Calculated properties

* cubic Mg3CdTe4 (space group P-43m, #215), vanadium at the Mg position, alloy with an ordered atomic arrangement: DD-RSH-CAM nearest-neighbor V-Te distance (charge state +1) 2.69 Å, V off-site displacement, q = +1 0.01 Å, nearest-neighbor V-Te distance (charge state 0) 2.81 Å, V off-site displacement, q = 0 0.16 Å